Simulation summary

[PBEsol] Fe₂Pt(001) surface (#141), 22.6 Å film: work function = 4.96 eV
[HSE06] IrPdZnSn(100) surface (#119), 10.3 Å film (remark: doubtful): work function = 4.45 eV
[optB86b-vdW] VIrRhCo (#10): density of states within about 0.4 eV of the Fermi level = 0.816 states/eV per atom
[LDA] Sn2TeS6 (P-31m), sheet, 1 layer: ionization potential = 6.27 eV
[r²SCAN] NaBaSr₃Ta₃O₁₂ (#166) (remark: doubtful): hole mass (harmonic mean over directions) = 1.167 m_e
[HSE06] FeCo₃Pd₃(010) surface (#44), 8.9 Å film: work function = 4.34 eV
[BEEF-vdW] La₆NO₅(010) surface (#12), 10.9 Å film (remark: doubtful: it includes the strain energy of another functional's geometry): surface energy = 1.15 J/m²
[PBEsol] WMoC (#164): computed band gap = 0.00 eV
[LDA] Ga₇AlP₄As₄ (#160), Ga-site Cd (Cd_Ga) (site 2 of 7), 14.3% Cd (remark: doubtful: the k-mesh, or the interpolation on it, may be too coarse): net spin moment of the cell = 0.000 μB, largest spin moment on one atom = 0.000 μB
[BEEF-vdW] ScPo (P63/mmc) (remark: doubtful: it includes the strain energy of another functional's geometry): energy of formation = -0.61 eV per atom
[r²SCAN] Co₃PdNi₂(112̄0) surface (#156), 6.3 Å film: mean distance to the nearest neighbour = 2.380 Å, distance between the film's outermost nuclei = 5.615 Å, shortest distance between two atoms = 2.295 Å
[LDA] Al2PAs (P1), Si substituting for As (site 4 of 4), 1 in 8 (remark: doubtful: it includes the strain energy of another functional's geometry): substitution energy = 2.11 eV
[PBEsol] ZnSnSbBi(112̄0) surface (#160), 4.5 Å film: electron affinity = 4.16 eV
[PBEsol+SOC] ScZrZn3, (010) film, about 13 Å thick (on the ordered crystal's own axes), with Lu for the outermost Sc: work function = 2.93 eV
[PBEsol] A15 Mo₃Ge, neutral Mo vacancy (V_Mo), 32-atom cell: density of states within about 0.4 eV of the Fermi level = 0.535 states/eV per atom
[r2SCAN+rVV10] LuAu₃(100) surface (#59), 4.9 Å film: surface energy = 1.21 J/m²